With SG4, we obtain for a LiCs$_2$Sb(010) slab (space group Cmcm, No. 63) (17.5 Å thick) a calculated energy gap of 0.50 eV.

With r²SCAN, we obtain for a (11$\bar{2}$0)-oriented film of SrGeF (around 8 Å in thickness, indices relative to the ordered structure's axes) a conduction band minimum below the vacuum level of 2.86 eV.